First-principles data

r2SCAN+D3(BJ) gives the In2GaAsSb2 (100) surface [I-4m2, No. 119] (film thickness 4.4 Å) an electron affinity of 3.88 eV.
DFT-r2SCAN predicts that Hf2TiCrC4 [C2/m, No. 12] has a bulk modulus of 241 GPa.
BEEF-vdW predicts that the Si_Sn defect in NiAs-type SnCu [P63/mmc, No. 194] (sublattice concentration 1/16) has a substitution energy of 0.69 eV.
DFT (LDA) predicts that half-Heusler HfPtPb has a mean electron mass of 0.72 electron masses.
PET-OMAD-S (machine-learned potential) predicts that the (001) surface of cotunnite PbCl2 [Pnma] (19.9 Å film) has a surface energy of 0.30 J/m².
PBEsol+SOC gives LaRuFeSi2 [I-4m2] a density of states within about 0.2 eV of the Fermi level of 0.591 states/eV per atom.
DFT-PBEsol gives the V_Au[0] defect in AuAgCu2 [P4/mmm, No. 123] (32-atom supercell, referenced to the pure elements) a defect formation energy of 1.60 eV.
HSE06+D3 predicts that an isolated sheet of RhSbSe4 [C2/m, No. 12] (1 ML) has an ionization potential of 6.15 eV.
r2SCAN+D3(BJ) predicts that a neutral Na vacancy (site 2 of 2) in Na3InCl6 [P-31c] (40-atom cell) has a net spin moment of the cell of 1 μB and a largest spin moment on one atom of 0.083 μB.
r2SCAN+rVV10 gives an isolated sheet of NbTe2 a work function of 5.19 eV.
r2SCAN+SOC predicts that the V_Sc[0] defect (13-fold site) in Sc3Se [P1, No. 1] (in the scandium-rich limit, using a cell of 32 atoms) (remark: doubtful: it includes the strain energy of another functional's geometry) has a defect formation energy of 1.17 eV.
r2SCAN+SOC predicts that Br substituting for N (site 1 of 2) in Ta2N [P-31m] (1 in 9) has a density of states within about 0.4 eV of the Fermi level of 0.482 states/eV per atom.
SevenNet-l3i5 (machine-learned potential) predicts that the V_Mg[0] defect in MgCuSi [P31m, No. 157] (27-atom supercell, referenced to the pure elements) has a defect formation energy of 1.42 eV.
PET-OMAD-S (machine-learned potential) predicts that MgPd6Zn5 [Cmmm, No. 65] has a bulk modulus of 142 GPa.
r2SCAN+SOC predicts that the Mn5ZnGa2 (100) surface [I4/mmm, No. 139] (film thickness 3.8 Å) has a net moment of 2.26 μB per atom.
Stillinger-Weber (force field) predicts that Cd4SSe2Te [I-42m, No. 121] has an elastic constant C44 of 34.06 GPa, a Poisson's ratio (Hill average) of 0.261, a longitudinal speed of sound in a polycrystal of 4.046 km/s, a transverse speed of sound in a polycrystal of 2.300 km/s and an elastic Debye temperature of 249.5 K.
r2SCAN+SOC predicts that the V_Zr[0] defect (next to 3 C and 3 N) in Zr7C2N5 [P-1, No. 2] (28-atom supercell, referenced to the pure elements) (remark: doubtful: it includes the strain energy of another functional's geometry) has a defect formation energy of 4.95 eV.
DFT-PBEsol gives BaMnRhP2 [F222] a lattice constant a of 5.534 Å, a lattice constant b of 5.536 Å, a lattice constant c of 12.09 Å, a density of 6.405 g/cm³, a mean distance to the nearest neighbour of 2.483 Å and a mean distance from P to its 4 nearest neighbours of 2.268 Å.
DFT-PBEsol predicts that the La_Sr defect (14-fold site) in Sr5Al6 [P-6m2, No. 187] (sublattice concentration 1/20) has a substitution energy of -0.56 eV.
PBEsol+DMFT gives the MnNiGe (001) surface [Pnma, No. 62] (film thickness 3.5 Å) a computed band gap of 0.00 eV.
DFT-r2SCAN gives the V_Ni[0] defect in HfNi2B2 [I4/mmm, No. 139] (cell size N_atoms = 25) a density of states within about 0.4 eV of the Fermi level of 0.511 states/eV per atom.
r2SCAN+rVV10 gives the (110) surface of IrNi3B2 [C2/m] (10.1 Å film) a density of states within about 0.2 eV of the Fermi level of 0.616 states/eV per atom.
r2SCAN+D3(BJ) predicts that an isolated sheet of TaWMo3S10 [Cm, No. 8] (2L) has a density of states within about 0.2 eV of the Fermi level of 0.238 states/eV per atom.
DFT-HSE06 predicts that Ga5PAs4 [I-4m2, No. 119] has a computed smallest direct gap of 1.530 eV. Experiment gives GaP0.2As0.8 (alloy, F-43m) a band gap of 1.65 eV (300 K, direct, electroreflectance).
PET-MAD-S 1.6 (machine-learned potential) gives the AuAlS2 (001) surface [C2/c, No. 15] (film thickness 5.8 Å) a surface energy of 0.31 J/m².
r2SCAN+D3(BJ) predicts that an isolated sheet of NbMn2S6 [C2/m, No. 12] (2L) has a cleavage energy of 0.40 J/m².
TASK gives a sheet of Bi2STeI2 [Pm] (2 layers) (remark: doubtful) an ionization potential of 6.46 eV.
PET-OMat-S (machine-learned potential) gives MnFe3Pt2Al6 [I4mm, No. 107] a shear modulus (Hill average) of 73.15 GPa, a Young's modulus (Hill average) of 191.7 GPa, a highest zone-centre vibration of the computed cell of 378.2 cm⁻¹, an energy of mixing from Fe2PtAl3 and Mn2PtAl3 in the P4/mmm structure of 5.027 meV/atom, a Poisson's ratio (Hill average) of 0.311 and a longitudinal speed of sound in a polycrystal of 5.641 km/s.
HISS+SOC gives the (100) surface of CdHg2S3 [I-4m2] (4.1 Å film) an ionization potential of 6.50 eV.
DFT-r2SCAN gives the Mo2CSi (11-20) surface [P-6m2, No. 187] (film thickness 8.9 Å) a density of states within about 0.2 eV of the Fermi level of 0.488 states/eV per atom.
MACE-MPA-0 (machine-learned potential) predicts that Co2V2O7 [C2/m, No. 12] (remark: without LO-TO splitting) has a top optical phonon of 853 cm⁻¹.
PBEsol+DMFT predicts that the V_Mn[0] defect in TaMnIrRh [I-4m2, No. 119] (cell size N_atoms = 32) has a largest lasting moment of a d shell in the paramagnet of 3.477 μB and a largest instantaneous moment of a d shell of 3.665 μB.